zinc-blende Ge0.5Si0.5, Fe_Ge center, modeled as ordered, net defect charge -1 e, total spin 1/2 by r2SCAN + T-matrix (remark: not checked against measurements; leaves out scattering by the defect's spin or reorientation; rough, as its electronic state depends on the k-points; the real, disordered material conducts heat much less well) => resonant frequency of phonon–defect scattering 1.3 THz
In2O3 (amorphous), O atom (bonded to 3 In; 3.91 Å from the defect) at interstitial H (charge -1; as H on metal; nearest metals In at 1.8 Å, In at 1.9 Å, In at 3.2 Å, In at 3.3 Å and In at 3.4 Å) by LAK on r2SCAN geometries (remark: such values missed their lab check; a learned potential made the glass; usually not the lowest form at this charge; includes a lasting rearrangement of the glass) => ¹⁷O NMR quadrupolar coupling parameter C_Q 3.64 MHz
the reaction AlH3(N(CH3)3)* → AlH2(N(CH3)3)* + H* on Ir(111) precovered with 11.6 F per nm², 1.03 nm² cell by rev-vdW-DF2 (remark: this method missed its lab check on clean surfaces' barriers; it may split as it lands; the saddle has no imaginary mode on a rigid slab) => reaction barrier measured from the adsorbed reactant 0.15 eV
reaction C6H6* → cyclo[CCHCHCHCHCH]* + H* on Si-terminated C49-TiSi2(021) (axes a < c < b) by RPBE//rev-vdW-DF2 (remark: not checked against measurements) => ΔE_rxn (species adsorbed separately) -0.01 eV